Simulation summary

We ran GGA-PBE on monoclinic AsGa3P2 in #8 (atomic ordering with Imm2 symmetry) and found that its energy relative to the Cm ordering is -1.851 meV atom⁻¹.

When orthorhombic ordered CdS0.5Se0.5 in #31 is calculated with DFT-LDA, the energy relative to the Cm ordering is -0.958 meV atom⁻¹.

We ran revTPSS on orthorhombic ordered Al0.5Ga0.5As in #26 (remark: doubtful: it includes the strain energy of another functional's geometry) and found that its energy relative to the Cm ordering is 0.612 meV atom⁻¹.